Relaxed structures from a DFT study of Mo substituting for Cu at the (112)[1-10] symmetric tilt grain boundary in θ-CuAl2

They can include metastable forms and reference structures, such as a clean host or a free molecule. Learned potentials proposed many of the starting structures, and made any amorphous part.

A periodic cell (92 Al, 45 Cu and 1 Mo atoms), relaxed in r2SCAN with the first 26 atoms held:
138
Lattice="8.4873 4.8752 0 0 9.7504 0 0 0 24.1337" pbc="T T T"
Cu 2.206 10.492 0.028
Al 5.259 6.214 0.235
Cu 5.397 8.657 0.212
Al 5.373 11.349 0.301
Al 1.018 3.475 0.866
Al 1.043 8.431 1.056
Cu 7.33 7.245 1.544
Cu 3.241 7.186 1.645
Cu 7.439 12.091 1.563
Cu 3.236 2.311 1.651
Al 3.938 4.649 1.85
Al 6.684 4.675 1.794
Al 3.839 9.618 1.832
Al 6.823 9.653 1.849
Cu 1.075 7.252 22.241
Cu 5.279 7.357 22.188
Al 4.603 9.841 22.171
Cu 5.276 12.266 22.185
Cu 1.073 2.346 22.286
Al 7.438 8.477 22.813
Al 7.352 13.242 23.09
Al 3.236 3.047 23.456
Al 3.141 7.976 23.458
Al 8.261 5.855 23.911
Al 8.46 10.733 23.936
Cu 2.489 5.522 24.067
Al 1.102 1.105 2.408
Al 1.144 5.878 2.387
Al 5.332 7.303 3.08
Al 5.354 12.133 3.073
Cu 7.467 6.05 3.74
Al 2.44 3.538 3.826
Cu 3.251 6.016 3.814
Al 2.459 8.416 3.834
Al 8.274 8.435 3.772
Cu 3.246 10.899 3.833
Cu 7.511 10.941 3.788
Al 8.278 13.338 3.752
Al 5.375 4.737 4.451
Al 5.379 9.618 4.462
Al 1.13 1.233 5.212
Al 1.144 6.113 5.217
Cu 7.515 4.866 5.833
Cu 7.508 9.726 5.846
Al 4.03 2.389 5.895
Cu 3.26 4.815 5.892
Al 4.03 7.265 5.895
Al 6.749 7.292 5.861
Cu 3.273 9.711 5.906
Al 6.741 12.176 5.858
Al 1.137 3.577 6.509
Al 1.159 8.462 6.519
Al 5.385 4.927 7.256
Al 5.411 9.787 7.299
Cu 7.539 8.521 7.925
Al 8.328 11.042 7.878
Cu 7.526 13.427 7.908
Cu 3.255 3.63 7.985
Al 2.495 6.092 7.962
Al 8.307 6.144 7.956
Cu 3.294 8.504 7.991
Al 2.51 10.947 8.002
Al 5.415 7.268 8.627
Al 5.407 12.153 8.618
Al 1.135 3.647 9.312
Al 1.161 8.742 9.302
Al 6.704 4.956 9.822
Al 6.916 9.909 9.83
Al 4.13 9.7 10.018
Cu 3.288 2.349 10.097
Al 3.853 4.782 10.08
Cu 3.242 7.292 10.113
Cu 7.481 12.347 10.143
Cu 7.455 7.313 10.187
Al 1.068 6.161 10.579
Al 1.21 1.377 11.02
Al 5.281 6.556 11.421
Al 5.335 11.609 11.391
Al 0.117 3.908 11.841
Al 0.249 8.752 11.831
Mo 5.996 9.039 12.001
Cu 6.3 4.173 12.119
Cu 2.985 5.899 12.221
Al 3.114 3.229 12.36
Al 3.269 8.361 12.36
Al 7.442 6.343 12.911
Al 7.431 11.102 13.011
Cu 1.064 2.5 13.649
Cu 1.139 7.338 13.608
Cu 5.25 12.344 13.741
Cu 5.183 7.328 13.83
Al 4.551 4.984 13.929
Al 1.79 9.915 13.878
Al 1.687 4.927 13.966
Al 4.522 9.979 13.982
Al 7.366 13.577 14.449
Al 7.281 8.712 14.45
Al 3.131 2.477 15.139
Al 3.108 7.309 15.214
Al 0.2 1.275 15.813
Al 0.188 6.183 15.84
Cu 0.973 8.571 15.812
Cu 0.923 3.663 15.862
Cu 5.223 3.721 15.933
Al 6.002 6.195 15.933
Cu 5.208 8.603 15.945
Al 6.018 11.094 15.954
Al 3.105 9.875 16.539
Al 3.089 4.971 16.552
Al 7.322 8.524 17.298
Al 7.355 13.402 17.281
Al 1.742 2.445 17.928
Cu 0.976 4.894 17.926
Al 1.74 7.33 17.923
Cu 0.985 9.763 17.919
Cu 5.224 4.93 17.991
Al 4.45 7.37 18.01
Cu 5.22 9.813 18.017
Al 4.444 12.242 17.992
Al 7.359 6.177 18.588
Al 7.355 11.049 18.606
Al 3.104 4.846 19.374
Al 3.102 9.719 19.369
Cu 0.98 1.222 20.011
Al 0.191 3.603 19.998
Cu 0.98 6.1 20.014
Al 0.201 8.485 20.003
Al 6.022 3.674 20.055
Cu 5.246 6.138 20.066
Al 6.018 8.558 20.078
Cu 5.24 11.013 20.087
Al 3.11 2.496 20.689
Al 3.118 7.378 20.685
Al 7.373 5.932 21.383
Al 7.383 10.93 21.41
Al 1.718 4.745 21.913
Al 1.75 9.652 21.922
Al 4.541 4.928 22.09

A periodic cell (92 Al, 45 Cu and 1 Mo atoms), relaxed in r2SCAN with the first 26 atoms held:
138
Lattice="8.4873 4.8752 0 0 9.7504 0 0 0 24.1337" pbc="T T T"
Cu 2.206 10.492 0.028
Al 5.259 6.214 0.235
Cu 5.397 8.657 0.212
Al 5.373 11.349 0.301
Al 1.018 3.475 0.866
Al 1.043 8.431 1.056
Cu 7.33 7.245 1.544
Cu 3.241 7.186 1.645
Cu 7.439 12.091 1.563
Cu 3.236 2.311 1.651
Al 3.938 4.649 1.85
Al 6.684 4.675 1.794
Al 3.839 9.618 1.832
Al 6.823 9.653 1.849
Cu 1.075 7.252 22.241
Cu 5.279 7.357 22.188
Al 4.603 9.841 22.171
Cu 5.276 12.266 22.185
Cu 1.073 2.346 22.286
Al 7.438 8.477 22.813
Al 7.352 13.242 23.09
Al 3.236 3.047 23.456
Al 3.141 7.976 23.458
Al 8.261 5.855 23.911
Al 8.46 10.733 23.936
Cu 2.489 5.522 24.067
Al 1.086 1.107 2.403
Al 1.13 5.888 2.393
Al 5.326 7.302 3.089
Al 5.343 12.133 3.074
Cu 7.453 6.047 3.736
Al 2.424 3.545 3.823
Cu 3.231 6.013 3.812
Al 2.437 8.415 3.826
Al 8.252 8.438 3.78
Cu 3.22 10.904 3.825
Cu 7.49 10.941 3.791
Al 8.258 13.336 3.768
Al 5.35 4.743 4.458
Al 5.351 9.625 4.46
Al 1.095 1.24 5.212
Al 1.116 6.12 5.216
Cu 7.477 4.86 5.841
Al 6.709 7.297 5.842
Al 4.002 2.398 5.886
Cu 3.226 4.829 5.895
Al 3.994 7.27 5.894
Cu 3.227 9.712 5.893
Cu 7.476 9.743 5.851
Al 6.711 12.181 5.873
Al 1.104 3.587 6.526
Al 1.104 8.456 6.531
Al 5.361 4.924 7.281
Al 5.349 9.812 7.288
Al 8.263 6.164 7.918
Cu 7.477 8.553 7.91
Al 8.287 11.047 7.927
Cu 3.237 3.654 7.98
Al 2.47 6.086 7.998
Cu 3.217 8.511 7.975
Al 2.444 10.985 7.96
Cu 7.49 13.436 7.956
Al 5.346 7.267 8.571
Al 5.367 12.164 8.602
Al 1.09 3.706 9.327
Al 1.119 8.755 9.342
Al 6.774 9.909 9.829
Al 6.769 5 9.899
Al 3.955 9.733 9.988
Cu 3.224 2.39 10.063
Al 3.89 4.8 10.123
Cu 3.225 7.287 10.098
Cu 7.39 7.412 10.088
Cu 7.431 12.304 10.201
Al 1.077 6.177 10.762
Al 1.16 1.516 11.186
Al 5.355 6.704 11.359
Al 5.216 11.629 11.37
Al 8.462 8.798 11.845
Al 0.282 8.822 11.851
Cu 5.918 9.151 11.932
Cu 6.353 4.049 12.118
Cu 3.137 6.02 12.309
Al 3.205 8.441 12.276
Al 3.072 3.295 12.364
Al 7.456 11.2 12.8
Al 7.347 6.138 13.176
Cu 1.13 7.386 13.618
Mo 0.984 2.514 13.68
Cu 5.191 7.438 13.687
Cu 5.266 12.287 13.73
Al 1.633 4.989 13.88
Al 4.723 4.99 13.857
Al 1.857 9.907 13.946
Al 4.594 9.941 13.907
Al 7.334 8.734 14.424
Al 7.404 13.43 14.492
Al 3.143 7.307 15.123
Al 3.15 2.456 15.161
Al 0.214 1.274 15.878
Cu 1.01 3.747 15.941
Cu 5.239 3.708 15.908
Al 0.241 6.191 15.914
Al 6.003 6.19 15.925
Cu 1.036 8.531 15.861
Cu 5.274 8.579 15.892
Al 6.05 11.062 15.903
Al 3.148 5.018 16.577
Al 3.148 9.841 16.564
Al 7.362 8.547 17.32
Al 7.39 13.397 17.287
Cu 1.019 9.775 17.933
Al 1.76 2.457 17.983
Cu 1.013 4.896 17.991
Cu 5.263 4.903 17.994
Al 1.78 7.34 17.967
Al 4.477 7.352 17.972
Cu 5.249 9.8 17.987
Al 4.466 12.229 17.959
Al 7.4 6.165 18.576
Al 7.371 11.059 18.623
Al 3.148 4.856 19.393
Al 3.125 9.707 19.374
Cu 1.002 1.215 20.035
Al 0.201 3.597 20.032
Cu 1 6.109 20.03
Al 0.217 8.494 20.009
Al 6.044 3.66 20.057
Cu 5.278 6.137 20.057
Al 6.033 8.557 20.062
Cu 5.249 10.999 20.074
Al 3.123 2.492 20.688
Al 3.139 7.377 20.697
Al 7.385 5.924 21.387
Al 7.389 10.93 21.413
Al 1.726 4.751 21.923
Al 1.754 9.649 21.934
Al 4.542 4.924 22.079

A slab (92 Al, 45 Cu and 1 Mo atoms), relaxed in r2SCAN with the first 26 atoms held:
138
Lattice="8.4873 4.8752 0 0 9.7504 0 0 0 36.73" pbc="T T F"
Al 4.653 9.861 16.33
Cu 5.326 12.283 16.344
Cu 1.134 2.365 16.442
Cu 1.128 7.278 16.404
Cu 5.34 7.372 16.353
Al 7.498 8.501 16.944
Al 7.402 13.268 17.236
Al 3.289 3.054 17.622
Al 3.202 7.982 17.62
Al 0.022 5.878 18.091
Al 8.321 5.877 18.073
Cu 2.542 5.522 18.235
Cu 2.274 10.495 18.33
Al 5.314 6.227 18.544
Cu 5.461 8.673 18.502
Al 5.428 11.358 18.605
Al 1.071 3.484 19.176
Al 1.094 8.432 19.334
Cu 7.394 7.242 19.864
Cu 7.496 12.094 19.878
Cu 3.29 2.313 19.969
Cu 3.291 7.186 19.957
Al 6.75 4.679 20.083
Al 3.899 9.619 20.14
Al 6.899 9.654 20.135
Al 3.986 4.658 20.159
Al 3.208 8.314 6.544
Al 3.201 3.481 6.976
Cu 3.199 6.042 7.18
Al 7.557 6.23 7.543
Al 7.325 11.102 7.537
Al 1.129 4.962 7.659
Al 5.26 4.968 7.692
Cu 1.135 7.435 7.792
Cu 5.271 7.443 7.806
Cu 1.139 2.538 7.92
Cu 5.265 12.294 7.931
Al 1.752 9.945 7.957
Al 4.644 9.949 7.976
Al 7.392 8.649 8.605
Al 7.493 13.518 8.595
Al 3.205 7.392 9.35
Al 3.205 2.4 9.47
Cu 1.094 3.789 10.004
Cu 5.314 3.795 10.025
Al 0.334 6.222 10.022
Al 6.066 6.238 10.046
Cu 1.07 8.615 10.01
Cu 5.327 8.626 10.04
Al 0.317 1.347 10.062
Al 6.086 11.109 10.08
Al 3.203 5.056 10.681
Al 3.196 9.832 10.71
Al 7.442 8.578 11.436
Al 7.44 13.453 11.435
Al 1.839 2.514 12.096
Cu 1.076 4.947 12.101
Cu 5.319 4.962 12.131
Al 1.843 7.389 12.089
Al 4.545 7.404 12.113
Cu 1.067 9.822 12.105
Cu 5.323 9.841 12.147
Al 4.56 12.285 12.121
Al 7.441 6.227 12.747
Al 7.441 11.1 12.752
Al 3.197 4.883 13.522
Al 3.192 9.728 13.519
Al 0.257 3.646 14.149
Cu 1.067 1.27 14.181
Al 6.099 3.706 14.21
Cu 1.059 6.145 14.174
Cu 5.325 6.173 14.214
Al 0.272 8.527 14.163
Al 6.088 8.587 14.227
Cu 5.315 11.037 14.23
Al 3.189 2.527 14.852
Al 3.191 7.405 14.861
Al 7.443 5.95 15.543
Al 7.452 10.951 15.558
Al 1.78 4.775 16.071
Al 1.815 9.681 16.084
Al 4.599 4.947 16.242
Al 1.145 1.1 20.707
Al 1.185 5.899 20.691
Al 5.378 7.299 21.396
Al 5.402 12.123 21.382
Cu 7.514 6.04 22.044
Al 2.466 3.546 22.143
Cu 3.281 6.019 22.133
Al 2.485 8.42 22.136
Al 8.303 8.429 22.087
Cu 7.548 10.936 22.101
Al 8.309 13.333 22.078
Cu 3.266 10.905 22.153
Al 5.404 4.731 22.712
Al 5.392 9.616 22.75
Al 1.158 6.128 23.534
Al 1.137 1.242 23.554
Al 6.752 7.277 24.142
Cu 3.233 4.829 24.217
Cu 7.542 4.864 24.154
Cu 3.246 9.71 24.223
Cu 7.527 9.71 24.151
Al 6.739 12.159 24.161
Al 4.015 2.414 24.252
Al 4.008 7.289 24.25
Al 1.16 3.593 24.908
Al 1.152 8.467 24.922
Al 5.354 4.949 25.399
Al 5.371 9.84 25.511
Cu 7.515 8.493 26.211
Al 8.352 11.021 26.218
Cu 7.503 13.357 26.219
Al 8.331 6.12 26.349
Al 2.548 10.999 26.329
Cu 3.242 3.681 26.386
Al 2.555 6.128 26.379
Cu 3.253 8.548 26.362
Al 5.325 7.356 26.941
Al 5.352 12.164 27.022
Al 1.01 3.736 27.805
Al 6.286 5.024 27.758
Al 1.05 8.569 27.797
Al 6.577 9.88 27.934
Cu 3.328 2.436 28.558
Cu 3.236 7.315 28.584
Al 3.405 9.748 28.641
Cu 7.353 12.353 28.606
Al 3.295 4.858 28.737
Mo 7.342 7.32 28.671
Al 1.132 1.31 28.908
Al 0.949 6.187 29.041
Cu 5.287 3.757 29.606
Cu 5.289 8.703 29.685
Al 5.221 6.274 29.845
Al 7.529 4.853 29.966
Al 5.342 11.159 29.96
Al 7.69 9.428 30.262

A slab (92 Al, 45 Cu and 1 Mo atoms), relaxed in r2SCAN with the first 26 atoms held:
138
Lattice="8.4873 4.8752 0 0 9.7504 0 0 0 36.73" pbc="T T F"
Al 4.653 9.861 16.33
Cu 5.326 12.283 16.344
Cu 1.134 2.365 16.442
Cu 1.128 7.278 16.404
Cu 5.34 7.372 16.353
Al 7.498 8.501 16.944
Al 7.402 13.268 17.236
Al 3.289 3.054 17.622
Al 3.202 7.982 17.62
Al 0.022 5.878 18.091
Al 8.321 5.877 18.073
Cu 2.542 5.522 18.235
Cu 2.274 10.495 18.33
Al 5.314 6.227 18.544
Cu 5.461 8.673 18.502
Al 5.428 11.358 18.605
Al 1.071 3.484 19.176
Al 1.094 8.432 19.334
Cu 7.394 7.242 19.864
Cu 7.496 12.094 19.878
Cu 3.29 2.313 19.969
Cu 3.291 7.186 19.957
Al 6.75 4.679 20.083
Al 3.899 9.619 20.14
Al 6.899 9.654 20.135
Al 3.986 4.658 20.159
Al 3.204 8.308 6.547
Al 3.199 3.476 6.977
Cu 3.197 6.037 7.186
Al 7.554 6.225 7.544
Al 7.321 11.096 7.539
Al 1.125 4.956 7.657
Al 5.258 4.963 7.691
Cu 1.131 7.43 7.792
Cu 5.269 7.438 7.809
Cu 1.136 2.533 7.919
Cu 5.262 12.289 7.931
Al 1.745 9.939 7.955
Al 4.638 9.945 7.979
Al 7.389 8.643 8.606
Al 7.49 13.514 8.595
Al 3.201 7.391 9.353
Al 3.203 2.394 9.47
Cu 1.092 3.784 10.004
Cu 5.311 3.791 10.025
Al 0.331 6.216 10.021
Al 6.064 6.233 10.046
Cu 1.066 8.611 10.011
Cu 5.324 8.622 10.042
Al 0.315 1.342 10.063
Al 6.084 11.105 10.081
Al 3.199 5.051 10.68
Al 3.193 9.828 10.712
Al 7.44 8.576 11.437
Al 7.437 13.45 11.436
Al 1.836 2.51 12.095
Cu 1.075 4.943 12.101
Cu 5.316 4.958 12.131
Al 1.842 7.386 12.088
Al 4.542 7.401 12.114
Cu 1.064 9.818 12.107
Cu 5.322 9.838 12.148
Al 4.556 12.281 12.12
Al 7.439 6.224 12.747
Al 7.441 11.096 12.754
Al 3.196 4.88 13.525
Al 3.191 9.726 13.521
Cu 1.066 1.267 14.182
Al 0.257 3.644 14.151
Al 6.098 3.704 14.208
Cu 1.06 6.143 14.174
Cu 5.324 6.17 14.212
Al 0.272 8.524 14.165
Al 6.087 8.585 14.225
Cu 5.314 11.036 14.231
Al 3.187 2.525 14.856
Al 3.193 7.403 14.863
Al 7.441 5.95 15.543
Al 7.453 10.949 15.561
Al 1.782 4.775 16.07
Al 1.818 9.681 16.083
Al 4.604 4.946 16.244
Al 1.126 1.102 20.706
Al 1.171 5.899 20.692
Al 5.379 7.282 21.391
Al 5.401 12.134 21.387
Al 2.46 3.543 22.119
Cu 3.271 6.024 22.114
Cu 7.508 6.039 22.073
Al 2.485 8.421 22.131
Al 8.297 8.433 22.114
Cu 3.258 10.905 22.125
Cu 7.537 10.932 22.121
Al 8.309 13.335 22.085
Al 5.414 4.741 22.749
Al 5.403 9.604 22.712
Al 1.163 6.129 23.538
Al 1.148 1.245 23.558
Al 4.052 2.4 24.163
Cu 3.274 4.826 24.167
Cu 7.553 4.847 24.189
Al 4.061 7.277 24.178
Al 6.788 7.294 24.231
Cu 3.256 9.731 24.192
Cu 7.57 9.715 24.203
Al 6.798 12.175 24.235
Al 1.149 3.598 24.911
Al 1.163 8.47 24.925
Al 5.46 9.828 25.39
Al 5.442 4.963 25.51
Cu 3.285 3.614 26.217
Al 2.45 6.145 26.238
Cu 3.306 8.477 26.237
Al 8.261 6.13 26.309
Cu 7.555 13.426 26.347
Cu 7.556 8.562 26.381
Al 2.475 10.988 26.367
Al 8.242 11.005 26.374
Al 5.484 12.242 26.939
Al 5.457 7.278 27.02
Al 1.301 3.74 27.813
Al 1.252 8.564 27.799
Al 4.557 9.9 27.752
Al 4.237 4.996 27.933
Al 7.373 4.878 28.61
Cu 7.477 7.315 28.556
Cu 3.446 7.461 28.59
Cu 7.564 12.193 28.591
Mo 3.459 2.44 28.664
Al 7.502 9.735 28.744
Al 1.172 1.31 28.899
Al 1.353 6.19 29.058
Cu 5.513 8.628 29.612
Cu 5.51 3.824 29.689
Al 3.253 9.708 29.926
Al 5.571 11.144 29.86
Al 5.459 6.282 29.965
Al 3.1 4.548 30.252

A slab (92 Al and 46 Cu atoms), relaxed in r2SCAN with the first 26 atoms held:
138
Lattice="8.4873 4.8752 0 0 9.7504 0 0 0 36.73" pbc="T T F"
Al 4.653 9.861 16.33
Cu 5.326 12.283 16.344
Cu 1.134 2.365 16.442
Cu 1.128 7.278 16.404
Cu 5.34 7.372 16.353
Al 7.498 8.501 16.944
Al 7.402 13.268 17.236
Al 3.289 3.054 17.622
Al 3.202 7.982 17.62
Al 0.022 5.878 18.091
Al 8.321 5.877 18.073
Cu 2.542 5.522 18.235
Cu 2.274 10.495 18.33
Al 5.314 6.227 18.544
Cu 5.461 8.673 18.502
Al 5.428 11.358 18.605
Al 1.071 3.484 19.176
Al 1.094 8.432 19.334
Cu 7.394 7.242 19.864
Cu 7.496 12.094 19.878
Cu 3.29 2.313 19.969
Cu 3.291 7.186 19.957
Al 6.75 4.679 20.083
Al 3.899 9.619 20.14
Al 6.899 9.654 20.135
Al 3.986 4.658 20.159
Al 3.201 8.31 6.546
Al 3.195 3.476 6.976
Cu 3.193 6.038 7.182
Al 7.55 6.226 7.545
Al 7.318 11.097 7.54
Al 1.123 4.957 7.658
Al 5.254 4.964 7.694
Cu 1.128 7.431 7.794
Cu 5.265 7.439 7.809
Cu 1.132 2.534 7.921
Cu 5.258 12.29 7.933
Al 1.743 9.94 7.956
Al 4.635 9.946 7.979
Al 7.386 8.644 8.606
Al 7.487 13.515 8.597
Al 3.199 7.389 9.352
Al 3.2 2.395 9.472
Cu 1.09 3.786 10.006
Cu 5.308 3.792 10.027
Al 0.329 6.216 10.023
Al 6.062 6.234 10.048
Cu 1.064 8.612 10.012
Cu 5.321 8.623 10.042
Al 0.312 1.343 10.064
Al 6.081 11.105 10.082
Al 3.197 5.052 10.684
Al 3.191 9.829 10.713
Al 7.438 8.577 11.438
Al 7.435 13.451 11.437
Al 1.835 2.511 12.096
Cu 1.072 4.944 12.104
Cu 5.314 4.958 12.133
Al 1.839 7.386 12.088
Al 4.541 7.401 12.115
Cu 1.062 9.818 12.107
Cu 5.32 9.838 12.148
Al 4.555 12.281 12.121
Al 7.438 6.225 12.748
Al 7.438 11.097 12.755
Al 3.194 4.881 13.526
Al 3.188 9.727 13.521
Cu 1.064 1.267 14.182
Al 0.257 3.644 14.154
Al 6.098 3.703 14.209
Cu 1.058 6.144 14.176
Cu 5.324 6.171 14.214
Al 0.271 8.525 14.167
Al 6.088 8.585 14.226
Cu 5.313 11.036 14.23
Al 3.187 2.525 14.854
Al 3.192 7.403 14.864
Al 7.44 5.95 15.545
Al 7.451 10.95 15.561
Al 1.782 4.774 16.07
Al 1.818 9.681 16.084
Al 4.602 4.946 16.242
Al 1.129 1.105 20.709
Al 1.17 5.899 20.696
Al 5.378 7.292 21.395
Al 5.402 12.127 21.387
Al 2.464 3.543 22.122
Cu 3.269 6.022 22.105
Cu 7.503 6.039 22.078
Al 2.485 8.417 22.123
Al 8.298 8.432 22.106
Cu 3.263 10.909 22.126
Cu 7.541 10.929 22.126
Al 8.31 13.333 22.085
Al 5.407 4.734 22.741
Al 5.413 9.608 22.74
Al 1.15 1.237 23.549
Al 1.168 6.115 23.555
Al 4.066 2.394 24.173
Cu 3.276 4.829 24.168
Cu 7.557 4.832 24.188
Al 4.06 7.266 24.171
Al 6.802 7.279 24.237
Cu 3.277 9.708 24.173
Cu 7.56 9.702 24.204
Al 6.807 12.158 24.24
Al 1.168 3.578 24.913
Al 1.169 8.458 24.911
Al 5.456 4.925 25.485
Al 5.457 9.804 25.483
Cu 3.303 3.592 26.232
Cu 3.307 8.468 26.232
Al 2.456 6.112 26.259
Al 8.278 6.107 26.338
Al 2.46 10.985 26.265
Al 8.276 10.982 26.345
Cu 7.579 13.403 26.348
Cu 7.576 8.526 26.356
Al 5.504 7.303 26.989
Al 5.505 12.186 26.99
Al 1.27 3.655 27.789
Al 4.351 5.013 27.848
Al 1.268 8.53 27.786
Al 4.366 9.888 27.846
Cu 3.448 2.48 28.536
Cu 3.447 7.359 28.536
Al 7.353 4.842 28.594
Cu 7.546 7.277 28.597
Al 7.36 9.717 28.607
Cu 7.545 12.153 28.599
Al 1.296 1.231 28.958
Al 1.299 6.107 28.96
Cu 5.437 3.735 29.615
Cu 5.438 8.611 29.62
Al 5.465 6.242 29.943
Al 5.467 11.118 29.95
Al 3.157 4.601 30.176
Al 3.159 9.486 30.171

A slab (92 Al, 45 Cu and 1 Mo atoms), relaxed in r2SCAN with the first 26 atoms held:
138
Lattice="8.4873 4.8752 0 0 9.7504 0 0 0 36.73" pbc="T T F"
Al 4.653 9.861 16.33
Cu 5.326 12.283 16.344
Cu 1.134 2.365 16.442
Cu 1.128 7.278 16.404
Cu 5.34 7.372 16.353
Al 7.498 8.501 16.944
Al 7.402 13.268 17.236
Al 3.289 3.054 17.622
Al 3.202 7.982 17.62
Al 0.022 5.878 18.091
Al 8.321 5.877 18.073
Cu 2.542 5.522 18.235
Cu 2.274 10.495 18.33
Al 5.314 6.227 18.544
Cu 5.461 8.673 18.502
Al 5.428 11.358 18.605
Al 1.071 3.484 19.176
Al 1.094 8.432 19.334
Cu 7.394 7.242 19.864
Cu 7.496 12.094 19.878
Cu 3.29 2.313 19.969
Cu 3.291 7.186 19.957
Al 6.75 4.679 20.083
Al 3.899 9.619 20.14
Al 6.899 9.654 20.135
Al 3.986 4.658 20.159
Al 3.198 2.302 6.768
Al 3.2 7.221 6.78
Al 0.906 4.909 7.205
Al 5.473 4.92 7.219
Al 7.611 6.245 7.5
Al 7.257 11.112 7.498
Al 1.77 9.789 7.822
Cu 1.129 2.56 7.886
Cu 1.089 7.319 7.88
Cu 5.3 7.325 7.907
Al 4.622 9.793 7.855
Cu 5.261 12.318 7.9
Mo 3.189 4.881 8.259
Al 7.346 8.648 8.615
Al 7.526 13.518 8.603
Al 3.201 2.461 9.516
Al 3.2 7.297 9.536
Al 0.374 1.319 10.033
Cu 1.072 3.793 9.969
Cu 5.321 3.805 9.983
Al 0.331 6.171 9.98
Al 6.074 6.189 10.011
Cu 1.095 8.602 10.016
Cu 5.295 8.612 10.053
Al 6.022 11.08 10.056
Al 3.193 9.845 10.692
Al 3.196 4.957 10.854
Al 7.445 8.564 11.41
Al 7.43 13.439 11.406
Al 1.829 2.511 12.095
Cu 1.04 4.935 12.114
Cu 5.346 4.949 12.143
Al 1.83 7.371 12.112
Al 4.548 7.383 12.135
Cu 1.066 9.802 12.101
Cu 5.319 9.822 12.147
Al 4.561 12.28 12.119
Al 7.449 6.22 12.73
Al 7.43 11.093 12.738
Al 3.189 9.738 13.514
Al 3.197 4.882 13.574
Cu 1.066 1.266 14.171
Al 0.246 3.641 14.156
Al 6.105 3.702 14.221
Cu 1.052 6.142 14.181
Cu 5.329 6.167 14.219
Al 0.274 8.529 14.173
Al 6.082 8.589 14.234
Cu 5.312 11.037 14.222
Al 3.186 2.528 14.853
Al 3.192 7.405 14.855
Al 7.448 5.95 15.539
Al 7.446 10.953 15.557
Al 1.772 4.772 16.082
Al 1.832 9.684 16.078
Al 4.597 4.948 16.253
Al 1.143 1.105 20.708
Al 1.186 5.892 20.693
Al 5.377 7.291 21.398
Al 5.402 12.125 21.387
Cu 7.508 6.038 22.043
Al 2.465 3.543 22.137
Cu 3.275 6.018 22.136
Al 2.486 8.417 22.137
Al 8.301 8.425 22.088
Cu 7.551 10.931 22.09
Al 8.311 13.329 22.071
Cu 3.27 10.904 22.158
Al 5.394 4.734 22.741
Al 5.397 9.609 22.739
Al 1.134 1.231 23.538
Al 1.154 6.11 23.552
Cu 7.523 4.836 24.136
Al 6.742 12.143 24.15
Cu 3.244 4.813 24.216
Al 6.742 7.263 24.151
Cu 3.243 9.692 24.22
Cu 7.527 9.707 24.152
Al 4.003 2.397 24.256
Al 4.002 7.269 24.251
Al 1.145 3.57 24.907
Al 1.146 8.452 24.908
Al 5.359 4.921 25.488
Al 5.359 9.796 25.485
Al 8.349 6.106 26.236
Cu 7.502 8.462 26.221
Al 8.346 10.983 26.244
Cu 7.503 13.341 26.213
Al 2.527 6.096 26.349
Cu 3.228 3.639 26.36
Cu 3.234 8.516 26.36
Al 2.532 10.969 26.356
Al 5.308 7.293 26.99
Al 5.307 12.176 26.993
Al 1.043 3.644 27.783
Al 6.477 5.005 27.849
Al 1.041 8.52 27.778
Al 6.462 9.88 27.847
Cu 7.356 7.357 28.541
Cu 7.357 12.227 28.538
Cu 3.258 2.389 28.597
Al 3.439 4.829 28.606
Cu 3.259 7.265 28.592
Al 3.429 9.703 28.619
Al 1.006 1.219 28.955
Al 1.011 6.096 28.951
Cu 5.365 3.726 29.609
Cu 5.363 8.602 29.613
Al 5.341 6.231 29.935
Al 5.336 11.107 29.939
Al 7.642 4.583 30.19
Al 7.637 9.478 30.187
